First-principles data

ωB97X-D3(BJ) gives an intermediate of the gas-phase protolysis Ru(C2H5)Cp(CO)2 + H2O2 → Ru(OOH)Cp(CO)2 + C2H6 (singlet, in which the incoming O or N is bound to a CO's carbon) a H-C internuclear distance for the bond formed in going from reactants to products of 1.10 Å and a MBO of the H–C bond that forms in the reaction of 0.93.

ωB97X-D3(BJ) gives the gas-phase adduct of Al(C2H5)(OH)2 with H2O preceding protonolysis to Al(OH)3 and C2H6 (multiplicity: singlet) a H-C internuclear distance for the bond formed in going from reactants to products of 3.83 Å and a MBO of the H–C bond that forms in the reaction of 0.00.